DFT results

- ordered Rb0.5Li0.5GaS2 in I-4, tetragonal, (100) in-plane biaxial strain of +3%, no out-of-plane cell relaxation: HSE06 mean distance to the nearest neighbour 2.468 Å, shortest distance from Ga to its first shell of neighbours 2.295 Å, longest distance from Ga to its first shell of neighbours 2.349 Å
- cesium zinc phosphide (Cs4ZnP2) in R-3m, rhombohedral: PBEsol calculated band gap 0.89 eV
- strontium iridium germanide (SrIrGe2) in R-3m, rhombohedral, fixed SrNiGe2 cell: HISS+SOC calculated band gap 0.00 eV
- titanium sulfide (TiS3) in Cmcm, orthorhombic, (010) biaxial strain, ε = -0.75%: r2SCAN+rVV10 energy relative to the unstrained cell 1.078 meV/atom, mean in-plane stress, positive in tension -1.241 GPa
- ordered Mg0.5Cd0.5Se0.5Te0.5 in R3m, rhombohedral, at 3 GPa: MS0 calculated band gap 1.64 eV
- intermetallic Pt3Ni2Au in P4/mmm, tetragonal, at 7.5 GPa: SevenNet-0 (machine-learned potential) volume 14.2 Å³ per atom
- ordered Nb2Te0.5Se0.5 in Imma, orthorhombic: optB88-vdW energy of formation -0.40 eV per atom
- La3O4At in P4/mmm, tetragonal: PBEsol volume 20.7 Å³ per atom